Computed values

| compound | case | theory | remark | result |
|---|---|---|---|---|
| a-In–Ga–Zn–O with cation ratio In:Ga:Zn = 1:3:6 | O atom (bonded to 1 Ga and 3 Zn; 3.15 Å from the defect) at interstitial H (charge -1; as H on metal; nearest metals Zn at 1.7 Å, Zn at 1.9 Å, Zn at 2.0 Å, Zn at 3.1 Å and Zn at 3.4 Å) | DFT-r2SCAN | such values missed their lab check; a learned potential made the glass; usually not the lowest form at this charge; includes a lasting rearrangement of the glass | ¹⁷O quadrupolar coupling constant C_Q -2.53 MHz; asymmetry parameter of the nuclear quadrupole interaction 0.57 |
| amorphous ternary oxide containing indium and zinc in a mole ratio of 1 to 2 | O atom (bonded to 1 In and 3 Zn; 2.99 Å from the defect) at an O vacancy with one H 2.6 Å away (charge -1; as H on metal; the missing O was bonded to 2 In and 1 Zn; the metals nearest to the vacant site are Zn at 1.7 Å, In at 1.7 Å, In at 1.9 Å, In at 3.2 Å and Zn at 3.7 Å) | DFT-r2SCAN | such values missed their lab check; a learned potential made the glass; metals trap two of the electrons, and in HSE06 such forms are almost never as stable as charge +1 | ¹⁷O quadrupolar coupling constant C_Q -2.40 MHz; asymmetry parameter of the nuclear quadrupole interaction 0.84 |
| amorphous In-Zn oxide (In:Zn = 2:1) | O atom (bonded to 4 In; 3.32 Å from the defect) at an O vacancy (charge 0; the missing O was bonded to 3 In; nearest metals In at 1.6 Å, In at 2.0 Å, In at 2.1 Å, Zn at 3.6 Å and Zn at 3.6 Å) | LAK on r2SCAN geometries | such values missed their lab check; a learned potential made the glass | ¹⁷O quadrupolar coupling constant C_Q 1.95 MHz |
| a-In–Ga–Zn–O with cation ratio In:Ga:Zn = 2:1:3 | O atom (bonded to 2 In and 2 Zn at 1.91 to 2.25 Å), non-defective cell, melt-quench realization 3 | HSE06 on r2SCAN geometries | such values missed their lab check; a learned potential made the glass | ¹⁷O quadrupolar coupling constant C_Q -1.89 MHz |
| amorphous ternary oxide containing gallium and zinc in a mole ratio of 5 to 1 | O atom (bonded to 2 Ga and 1 Zn; 3.22 Å from the defect) at an O vacancy with one H 3.9 Å away (charge +1; as H on metal; the missing O was bonded to 3 Ga; the metals nearest to the vacant site are Ga at 1.8 Å, Ga at 2.1 Å, Ga at 2.4 Å, Ga at 2.9 Å and Ga at 3.2 Å) | LAK on r2SCAN geometries | such values missed their lab check; a learned potential made the glass | ¹⁷O quadrupolar coupling constant C_Q 2.67 MHz |
| amorphous ternary oxide containing indium and zinc in a mole ratio of 1 to 3 | O atom (bonded to 2 In and 2 Zn; 2.01 Å from the defect) at an O vacancy holding two H (charge +2; as one H on metal and a hydroxyl; the missing O was bonded to 3 In and 1 Zn; nearest metals Zn at 1.7 Å, In at 2.0 Å, In at 2.6 Å, In at 3.0 Å and In at 3.6 Å) | DFT-r2SCAN | such values missed their lab check; a learned potential made the glass | ¹⁷O quadrupolar coupling constant C_Q -3.46 MHz; asymmetry parameter of the nuclear quadrupole interaction 0.53 |
| a-In–Ga–Zn–O with cation ratio In:Ga:Zn = 3:2:1 | O atom (bonded to 3 In and 1 Zn; 2.49 Å from the defect) at an O vacancy (charge 0; the missing O was bonded to 4 In; nearest metals In at 1.7 Å, In at 2.1 Å, In at 2.1 Å, In at 2.3 Å and Ga at 3.3 Å) | DFT-r2SCAN | such values missed their lab check; a learned potential made the glass | ¹⁷O quadrupolar coupling constant C_Q 4.16 MHz; asymmetry parameter of the nuclear quadrupole interaction 0.69 |
| a-In–Ga–Zn–O with cation ratio In:Ga:Zn = 4:1:1 | O atom (bonded to 2 In, 1 Ga and 1 Zn; 2.79 Å from the defect) at interstitial H (charge -1; as H on metal; nearest metals In at 1.8 Å, Zn at 2.0 Å, In at 2.6 Å, Ga at 3.0 Å and Ga at 3.2 Å) | DFT-r2SCAN | such values missed their lab check; a learned potential made the glass; usually not the lowest form at this charge | ¹⁷O quadrupolar coupling constant C_Q -1.72 MHz; asymmetry parameter of the nuclear quadrupole interaction 0.38 |
| a-In–Ga–Zn–O with cation ratio In:Ga:Zn = 5:1:3 | O atom (bonded to 3 In and 1 Zn; 3.05 Å from the defect) at interstitial H (charge -1; as a hydroxyl; nearest metals Zn at 2.4 Å, Zn at 2.5 Å, In at 2.7 Å, In at 3.0 Å and Zn at 3.1 Å) | HSE06 on r2SCAN geometries | such values missed their lab check; a learned potential made the glass; it may ionize in a larger cell; metals trap two of the electrons, and in HSE06 such forms are almost never as stable as charge +1; the sign means little, as η is near 1 | ¹⁷O quadrupolar coupling constant C_Q 2.26 MHz |
| amorphous ternary oxide containing indium and gallium in a mole ratio of 1 to 5 | O atom (bonded to 1 In and 2 Ga; 2.41 Å from the defect) at interstitial H (charge -1; as H on metal; nearest metals Ga at 1.5 Å, Ga at 2.2 Å, Ga at 2.6 Å, Ga at 3.2 Å and Ga at 3.3 Å) | HSE06 on r2SCAN geometries | such values missed their lab check; a learned potential made the glass; usually not the lowest form at this charge; the sign means little, as η is near 1 | ¹⁷O quadrupolar coupling constant C_Q 5.92 MHz |
| amorphous In-Ga-Zn oxide (In:Ga:Zn = 3:1:1) | O atom (bonded to 1 In, 1 Ga and 2 Zn; 3.27 Å from the defect) at an O vacancy with one H 2.2 Å away (charge -1; as H on metal; the missing O was bonded to 2 In and 1 Zn; the metals nearest to the vacant site are In at 1.6 Å, Zn at 1.7 Å, In at 2.4 Å, Ga at 3.3 Å and In at 3.5 Å) | LAK on r2SCAN geometries | such values missed their lab check; a learned potential made the glass; it may ionize in a larger cell; metals trap two of the electrons, and in HSE06 such forms are almost never as stable as charge +1 | ¹⁷O quadrupolar coupling constant C_Q -1.61 MHz |
| amorphous ternary oxide containing indium and zinc in a mole ratio of 5 to 1 | O atom (bonded to 3 In and 1 Zn; 2.30 Å from the defect) at an O vacancy (charge +2; the missing O was bonded to 3 In and 1 Zn; nearest metals Zn at 2.1 Å, In at 2.4 Å, In at 2.5 Å, In at 2.6 Å and In at 3.1 Å) | DFT-r2SCAN | such values missed their lab check; a learned potential made the glass | ¹⁷O quadrupolar coupling constant C_Q 2.40 MHz; asymmetry parameter of the nuclear quadrupole interaction 0.66 |
| amorphous ternary oxide containing gallium and zinc in a mole ratio of 1 to 5 | O atom (bonded to 4 Zn at 1.98 to 2.01 Å), non-defective cell, melt-quench realization 6 | DFT-r2SCAN | such values missed their lab check; a learned potential made the glass | ¹⁷O quadrupolar coupling constant C_Q -1.82 MHz; asymmetry parameter of the nuclear quadrupole interaction 0.79 |
| amorphous In-Ga oxide (In:Ga = 3:1) | O atom (bonded to 4 In; to 3 In and 1 Ga without the defect; 3.02 Å from the defect) at an O vacancy (charge 0; the missing O was bonded to 3 In and 1 Ga; nearest metals In at 1.5 Å, In at 2.4 Å, Ga at 2.5 Å, In at 2.6 Å and In at 2.8 Å) | HSE06 on r2SCAN geometries | such values missed their lab check; a learned potential made the glass; it may ionize in a larger cell; includes a lasting rearrangement of the glass; the sign means little, as η is near 1 | ¹⁷O quadrupolar coupling constant C_Q 2.32 MHz |
| amorphous In-Ga-Zn oxide (In:Ga:Zn = 1:1:2) | O atom (bonded to 1 In, 1 Ga and 1 Zn; 2.61 Å from the defect) at an O vacancy (charge +2; the missing O was bonded to 2 In and 2 Zn; nearest metals Zn at 1.8 Å, In at 2.3 Å, In at 2.3 Å, Zn at 2.8 Å and Ga at 3.3 Å) | LAK on r2SCAN geometries | such values missed their lab check; a learned potential made the glass | ¹⁷O quadrupolar coupling constant C_Q 4.09 MHz |
| a-In–Ga–Zn–O with cation ratio In:Ga:Zn = 1:3:2 | O atom (bonded to 2 Ga and 1 Zn; 3.09 Å from the defect) at interstitial H (charge +1; as a hydroxyl; nearest metals Zn at 2.3 Å, In at 2.6 Å, Ga at 2.8 Å, Zn at 2.9 Å and Ga at 2.9 Å) | HSE06 on r2SCAN geometries | such values missed their lab check; a learned potential made the glass; includes a lasting rearrangement of the glass; the sign means little, as η is near 1 | ¹⁷O quadrupolar coupling constant C_Q -3.88 MHz |
| low-density amorphous InGaZnO₄ (5.53 g/cm³) | O atom (bonded to 3 Ga; 3.15 Å from the defect) at an O vacancy with one H 4.3 Å away (charge +1; as H on metal; the missing O was bonded to 3 Ga and 1 Zn; the metals nearest to the vacant site are Ga at 2.1 Å, Zn at 2.2 Å, Ga at 2.4 Å, Ga at 2.5 Å and Ga at 3.1 Å) | HSE06 on r2SCAN geometries | such values missed their lab check; a learned potential made the glass; the structure isn't a minimum in HSE06 | ¹⁷O quadrupolar coupling constant C_Q 5.67 MHz |
| amorphous ternary oxide containing indium and gallium in a mole ratio of 1 to 1 | O atom (bonded to 2 In and 1 Ga; 1.26 Å from the defect) at interstitial H (charge +1; as a hydroxyl; nearest metals Ga at 2.4 Å, Ga at 2.5 Å, In at 2.6 Å, In at 2.6 Å and In at 2.7 Å) | HSE06 on r2SCAN geometries | such values missed their lab check; a learned potential made the glass | ¹⁷O quadrupolar coupling constant C_Q 2.17 MHz |
| amorphous ternary oxide containing gallium and zinc in a mole ratio of 1 to 1 | O atom (bonded to 1 Ga and 2 Zn; to 1 Ga and 3 Zn without the defect; 2.81 Å from the defect) at an O vacancy (charge 0; the missing O was bonded to 2 Ga and 1 Zn; nearest metals Zn at 1.4 Å, Ga at 1.7 Å, Ga at 3.0 Å, Ga at 3.1 Å and Ga at 3.4 Å) | HSE06 on r2SCAN geometries | such values missed their lab check; a learned potential made the glass | ¹⁷O quadrupolar coupling constant C_Q -2.99 MHz |
| a-In–Ga–Zn–O with cation ratio In:Ga:Zn = 4:2:3 | O atom (bonded to 2 In and 2 Zn; 2.62 Å from the defect) at an O vacancy with one H 3.5 Å away (charge -1; as H on metal; the missing O was bonded to 3 In and 1 Zn; the metals nearest to the vacant site are In at 1.9 Å, In at 2.2 Å, In at 2.2 Å, In at 2.4 Å and Zn at 2.9 Å) | DFT-r2SCAN | such values missed their lab check; a learned potential made the glass; it may ionize in a larger cell; metals trap two of the electrons, and in HSE06 such forms are almost never as stable as charge +1 | ¹⁷O quadrupolar coupling constant C_Q 2.94 MHz; asymmetry parameter of the nuclear quadrupole interaction 0.80 |
| a-In–Ga–Zn–O with cation ratio In:Ga:Zn = 3:1:2 | O atom (bonded to 3 In and 1 Ga; 3.90 Å from the defect) at interstitial H (charge -1; as a hydroxyl; nearest metals Ga at 2.6 Å, In at 2.7 Å, In at 2.7 Å, Zn at 2.8 Å and Zn at 2.8 Å) | DFT-r2SCAN | such values missed their lab check; a learned potential made the glass; metals trap two of the electrons, and in HSE06 such forms are almost never as stable as charge +1; includes a lasting rearrangement of the glass; the sign means little, as η is near 1 | ¹⁷O quadrupolar coupling constant C_Q 0.96 MHz; asymmetry parameter of the nuclear quadrupole interaction 0.93 |
| amorphous In-Ga-Zn oxide (In:Ga:Zn = 1:2:1) | O atom (bonded to 1 Ga and 2 Zn; 3.42 Å from the defect) at interstitial H (charge -1; as a hydroxyl; nearest metals Zn at 2.5 Å, Zn at 2.5 Å, Ga at 2.6 Å, Ga at 2.6 Å and Ga at 2.9 Å) | DFT-r2SCAN | such values missed their lab check; a learned potential made the glass; metals trap two of the electrons, and in HSE06 such forms are almost never as stable as charge +1; includes a lasting rearrangement of the glass | ¹⁷O quadrupolar coupling constant C_Q 4.70 MHz; asymmetry parameter of the nuclear quadrupole interaction 0.88 |
| amorphous In2O3 | O atom (bonded to 4 In; 3.64 Å from the defect) at interstitial H (charge -1; as a hydroxyl; nearest metals In at 2.4 Å, In at 2.5 Å, In at 2.7 Å, In at 2.9 Å and In at 2.9 Å) | LAK on r2SCAN geometries | such values missed their lab check; a learned potential made the glass; it may ionize in a larger cell; metals trap two of the electrons, and in HSE06 such forms are almost never as stable as charge +1; includes a lasting rearrangement of the glass | ¹⁷O quadrupolar coupling constant C_Q 1.35 MHz |
| a-In–Ga–Zn–O with cation ratio In:Ga:Zn = 2:1:1 | O atom (bonded to 2 In, 1 Ga and 1 Zn; 3.25 Å from the defect) at an O vacancy with one H 3.4 Å away (charge -1; as H on metal; the missing O was bonded to 3 In and 1 Zn; the metals nearest to the vacant site are Ga at 1.6 Å, In at 1.7 Å, In at 2.4 Å, Zn at 3.0 Å and In at 3.6 Å) | DFT-r2SCAN | such values missed their lab check; a learned potential made the glass; metals trap two of the electrons, and in HSE06 such forms are almost never as stable as charge +1 | ¹⁷O quadrupolar coupling constant C_Q -3.71 MHz; asymmetry parameter of the nuclear quadrupole interaction 0.74 |
| a-In–Ga–Zn–O with cation ratio In:Ga:Zn = 2:3:1 | O atom (bonded to 2 In and 1 Ga; 3.00 Å from the defect) at interstitial H (charge +1; as a hydroxyl; nearest metals Ga at 2.5 Å, In at 2.6 Å, In at 2.6 Å, In at 2.8 Å and Zn at 3.2 Å) | DFT-r2SCAN | such values missed their lab check; a learned potential made the glass; includes a lasting rearrangement of the glass | ¹⁷O quadrupolar coupling constant C_Q 4.60 MHz; asymmetry parameter of the nuclear quadrupole interaction 0.51 |
| amorphous ternary oxide containing indium and gallium in a mole ratio of 2 to 1 | O atom (bonded to 3 In and 1 Ga; 2.89 Å from the defect) at an O vacancy (charge 0; the missing O was bonded to 2 In and 1 Ga; nearest metals Ga at 1.6 Å, In at 1.9 Å, In at 2.6 Å, Ga at 3.1 Å and In at 3.6 Å) | LAK on r2SCAN geometries | such values missed their lab check; a learned potential made the glass | ¹⁷O quadrupolar coupling constant C_Q -2.87 MHz |
| amorphous In-Ga oxide (In:Ga = 1:2) | O atom (bonded to 1 In and 2 Ga at 1.85 to 2.45 Å), defect-free, quenched sample 8 | DFT-r2SCAN | such values missed their lab check; a learned potential made the glass | ¹⁷O quadrupolar coupling constant C_Q 4.44 MHz; asymmetry parameter of the nuclear quadrupole interaction 0.52 |
| amorphous Ga-Zn oxide (Ga:Zn = 1:2) | O atom (bonded to 2 Ga and 2 Zn; 3.49 Å from the defect) at an O vacancy (charge +2; the missing O was bonded to 4 Zn; nearest metals Zn at 1.9 Å, Zn at 2.1 Å, Zn at 2.4 Å, Zn at 3.0 Å and Zn at 3.3 Å) | DFT-r2SCAN | such values missed their lab check; a learned potential made the glass | ¹⁷O quadrupolar coupling constant C_Q -3.52 MHz; asymmetry parameter of the nuclear quadrupole interaction 0.24 |
| a-In–Ga–Zn–O with cation ratio In:Ga:Zn = 2:1:2 | O atom (bonded to 2 Ga and 1 Zn; 2.66 Å from the defect) at an O vacancy with one H 2.2 Å away (charge -1; as H on metal; the missing O was bonded to 2 In and 1 Zn; the metals nearest to the vacant site are Zn at 1.7 Å, In at 2.0 Å, In at 2.4 Å, Zn at 2.9 Å and Ga at 3.5 Å) | HSE06 on r2SCAN geometries | such values missed their lab check; a learned potential made the glass; metals trap two of the electrons, and in HSE06 such forms are almost never as stable as charge +1 | ¹⁷O quadrupolar coupling constant C_Q 6.13 MHz |
| amorphous In-Ga-Zn oxide (In:Ga:Zn = 1:4:1) | O atom (bonded to 1 Ga and 2 Zn; 2.73 Å from the defect) at an O vacancy (charge +2; the missing O was bonded to 2 Ga and 1 Zn; nearest metals Ga at 2.3 Å, Zn at 2.4 Å, Ga at 2.6 Å, Ga at 3.5 Å and Ga at 3.6 Å) | DFT-r2SCAN | such values missed their lab check; a learned potential made the glass | ¹⁷O quadrupolar coupling constant C_Q 5.06 MHz; asymmetry parameter of the nuclear quadrupole interaction 0.49 |
| amorphous Ga-Zn oxide (Ga:Zn = 2:1) | O atom (bonded to 2 Ga and 1 Zn; 2.59 Å from the defect) at interstitial H (charge -1; as H on metal; nearest metals Ga at 1.5 Å, Ga at 2.6 Å, Ga at 2.8 Å, Ga at 3.1 Å and Zn at 3.1 Å) | DFT-r2SCAN | such values missed their lab check; a learned potential made the glass; usually not the lowest form at this charge; includes a lasting rearrangement of the glass | ¹⁷O quadrupolar coupling constant C_Q 5.78 MHz; asymmetry parameter of the nuclear quadrupole interaction 0.57 |
| amorphous Ga2O3 | O atom (bonded to 3 Ga; 2.53 Å from the defect) at an O vacancy with one H 2.5 Å away (charge -1; as H on metal; the missing O was bonded to 3 Ga; the metals nearest to the vacant site are Ga at 1.1 Å, Ga at 1.6 Å, Ga at 2.5 Å, Ga at 3.1 Å and Ga at 3.4 Å) | DFT-r2SCAN | such values missed their lab check; a learned potential made the glass; metals trap two of the electrons | ¹⁷O quadrupolar coupling constant C_Q 5.45 MHz; asymmetry parameter of the nuclear quadrupole interaction 0.78 |